DFT results

LuNi₂Al₅ (space group Immm) / MACE-MPA-0 (machine-learned potential) / formation energy: -0.5 eV per atom
Zr₄PtCu (space group I422) / DFT-LDA (remark: doubtful: it includes the strain energy of another functional's geometry) / formation energy: -0.5 eV per atom
LiAgGe₂ (space group P6̄m2) / WC / formation energy: 0.6 eV per atom
HfWSi₂C₄ (space group P3m1), P3m1 atomic arrangement with 10% mixed pairs / vdW-DF2 (remark: doubtful: it includes the strain energy of another functional's geometry) / formation energy: 0.0 eV per atom
Nb₂Co (space group P3̄m1) / PET-OMat-S (machine-learned potential) / formation energy: 0.0 eV per atom
NaRhS2 (space group P-3m1) / GGA-PBEsol / formation energy: -0.8 eV per atom
TiTcPdAl (space group F4̄3m) / HSE (remark: doubtful: it includes the strain energy of another functional's geometry) / formation energy: -0.8 eV per atom
Sc₆TeO₁₂ (space group R3̄) / GGA-PBEsol / formation energy: -3.2 eV per atom